Computed values

| Crystal | System | Theory | Remark | Core-level C 1s binding-energy shift (relative to C bonded to 2 H and 2 C in gaseous BuSH, 1.52 and 1.53 Å from its heavy neighbours) [eV] |
|---|---|---|---|---|
| dried amorphous SiO2, with strained, exposed Si and 1.4 free OH per nm² | C atom (bonded to 2 H and 2 C; the higher in binding energy of 2 such) of intact adsorbed BuSH, coverage 0.69 per nm² | HSE06 ΔSCF on r2SCAN+rVV10 geometries | not checked against measurements; one small patch, and a learned potential made the glass; the surface is metastable, as it has a lower form | 0.58 |